| Formula | System | Method | Remark | net number of Mo atoms deposited per unit area per cycle at 400 °C [atoms/nm²] |
|---|---|---|---|---|
| Mo-on-Mo(110) thermal ALD (Mo(C6H5CH3)2 → H2) | doses: 10 Pa for 2 s then 100 Pa for 10 s, with 5 s purges | a mean-field microkinetic model on RPBE//rev-vdW-DF2 (worse than guessing on published processes) | this model missed its lab check; the model has no sink for the precursor's carbon, so any that stays limits growth; no growth of Mo, with solid Mo2C favoured; that may be false, as this functional puts deposition too far uphill; not yet steady | 0.0066 |